We ran PET-OMAD-S (machine-learned potential) on Na4Br3F (Pm-3m) (remark: doubtful: the cell and its end members may not have kept one structure) and found that its ΔH_mix relative to NaF (Fm-3m) and NaBr (Fm-3m) is 120.0 meV atom⁻¹.
When Na4BrF3 (Pm-3m) is calculated with PET-OMAD-S (machine-learned potential) (remark: doubtful: the cell and its end members may not have kept one structure), the ΔH_mix relative to NaF (Fm-3m) and NaBr (Fm-3m) is 196.3 meV atom⁻¹.
We ran DFT (r2SCAN) on Na2BrF (P4/mmm) (remark: doubtful: it includes the strain energy of another functional's geometry) and found that its ΔH_mix relative to NaF (Fm-3m) and NaBr (Fm-3m) is 228.2 meV atom⁻¹.